Computed values

LAK on r2SCAN geometries run on a-InGaZnO₄ (cooling rate 3 K/ps), Zn atom (bonded to 4 O; 3.21 Å from the defect) at interstitial H (charge -1; as H on metal; nearest metals Zn at 1.7 Å, In at 2.0 Å, Ga at 2.4 Å, Zn at 3.0 Å and Ga at 3.1 Å) (remark: such values missed their lab check; a learned potential made the glass; usually not the lowest form at this charge) finished: quadrupole coupling C_Q of ⁶⁷Zn = 12.6 MHz